Calculated properties

BiSbS3 (Cm) by r2SCAN+D3(BJ) → average first-shell bond length around the S site 2.809 angstrom